Task: estimate the GGA-PBEsol result for Ca2Al2Se5 (space group Ima2) (remark: doubtful).
Answer: mh* (harmonic average over directions) 0.522 m_e

Q: What does rSCAN give for cubic Ca2AuP (space group No. 225)?
A: The mh* (harmonic average over directions) is 0.104 m_e.